DFT results

* alpha-plumbous oxide, -1.5% uniaxial deformation along [001]: r2SCAN+rVV10 (remark: doubtful: the pseudopotential, basis or grid may have caused an error) ΔE vs. the undeformed cell 0.483 meV/atom, tension-positive uniaxial stress -0.289 GPa
* tetragonal Co4Rh [I4/m, No. 87]: PBEsol wavenumber of the lowest-lying optical phonon at the Brillouin zone centre (negative if imaginary) 164.9 cm⁻¹